DFT results

pyrite-type PtSb2(001), 12.9 Å film by DFT (PBEsol) (remark: doubtful: the gap is so narrow that the bands may be crossed or inverted) -> calculated lowest direct band-gap energy E_dir 0.169 eV [observed: bulk PtSb2 (Pa-3): smallest direct gap = 0.4 eV]
In3P2Sb(100) (I-4m2), 8.8 Å film by DFT (PBEsol) (remark: doubtful: it includes the strain energy of another functional's geometry) -> γ_surf 0.53 J m⁻²
ordered PdGe0.5Si0.5(100) (Pmn21), 5.2 Å film by DFT (PBEsol) -> γ_surf 1.40 J m⁻²
CeLaTe6 (Amm2), 2D sheet, 1 layer by r2SCAN meta-GGA -> net magnetization 0.10 μB per atom
ordered Zr0.5Ti0.5O2(001) (I41/a), 7.8 Å film by DFT (PBEsol) -> ionization potential (IP) 7.42 eV
ordered Zr0.5Ti0.5Te2 (P2/m), 2D sheet, 2 layers by DFT-LDA -> WF 5.16 eV
rutile WO2 (P42/mnm) by DFT (PBEsol) -> DOS near E_F (about ±0.2 eV) 0.299 states/eV per atom
BiNbO4(010) (P2/c), 11.5 Å film by MACE-MPA-0+D3(BJ) (machine-learned potential) -> γ_surf 0.69 J m⁻²